DFT results

With SevenNet-0 (machine-learned potential), we obtain for AuGaO2 in P63/mmc a mean atomic volume of 12.6 Å³/atom.

With DFT (PBE), we obtain for PdAuSn8 in C222 (at 8 GPa) (remark: doubtful) a total density of states (TDOS) at EF of 0.402 states/eV per atom.

With r2SCAN meta-GGA, we obtain for Si4TaTi in F222, #22 (uniaxially strained by +1.5% along [100]) a mean atomic volume of 14.4 Å³/atom.

Calculations on CaO6Ru2Sr in P4/mmm, #123 with HSE03 yield a calculated energy band gap of 0.00 eV.

Calculations on ordered W0.8Mo0.2 in R-3m, #166 (under biaxial strain of +1% in the (0001) plane) with EAM (force field) (remark: without LO-TO splitting) yield a highest-frequency Γ mode without LO–TO splitting of 251 1/cm.

Calculations on PdSe2 in P63/mmc, #194 with DFT-LDA yield an E_form of -0.08 eV per atom.

With PET-OMat-S (machine-learned potential), we obtain for CFe4 in P-43m, #215 an E_form of 0.48 eV per atom.

Calculations on cubic Br3CsSn (uniaxially strained by -1% along [110]) with DFT (PBE) yield a mean atomic volume of 41.2 Å³/atom.